DFT results

La3Pt4Ge2Si2 [Immm], neutral La interstitial, 33-atom cell / r2SCAN / largest host-atom relaxation distance 1.355 Å